First-principles data

We ran r2SCAN+rVV10 on triclinic Li2HgGa2Br6 [P-1] and found that its atomic volume is 31.8 Å³ per atom.
When orthorhombic Pd2PtAg5 [Immm] is calculated with DFT-r2SCAN, the atomic volume is 16.5 Å³ per atom.
When hexagonal RbK4AuP2 [P6_3/mmc] is calculated with r2SCAN+rVV10, the atomic volume is 32.3 Å³ per atom.
We ran DFT-r2SCAN on MgCu2-type SrAl2 [Fd-3m] and found that its atomic volume is 23.5 Å³ per atom.
We ran DFT-r2SCAN on SrIr2Zn2B [P4/mmm] and found that its atomic volume is 16.6 Å³ per atom.
We ran DFT-r2SCAN on tetragonal ScHfAl [I4mm] and found that its atomic volume is 20.5 Å³ per atom.
When tetragonal YHfPt6 [P4/mmm] is calculated with DFT-r2SCAN, the atomic volume is 16.6 Å³ per atom.
We ran r2SCAN+U+rVV10 on monoclinic BiCrO4 [P2_1/c] and found that its atomic volume is 13.5 Å³ per atom.
When monoclinic K3Bi2CrSe6 [C2/m] is calculated with r2SCAN+rVV10, the atomic volume is 27.8 Å³ per atom.
We ran r2SCAN+rVV10 on monoclinic Tl3PmAc2Se6 [C2/m] and found that its atomic volume is 32.5 Å³ per atom.
When CsKPuCl6 [Cc] is calculated with r2SCAN+U, the atomic volume is 32.3 Å³ per atom.
We ran DFT-r2SCAN on monoclinic Li3Ce2MnSe6 [C2/m] and found that its atomic volume is 23.2 Å³ per atom.
We ran DFT-r2SCAN on orthorhombic HfBe [Cmcm] and found that its atomic volume is 15.5 Å³ per atom.
When tetragonal LaScHfIr2 [I-4m2] is calculated with DFT-r2SCAN, the atomic volume is 22.2 Å³ per atom.
When LaZnGa6 [P4/mmm] is calculated with DFT-r2SCAN, the atomic volume is 19.4 Å³ per atom.
We ran DFT-r2SCAN on trigonal BiMgTeO6 [P-31c] and found that its atomic volume is 12.3 Å³ per atom.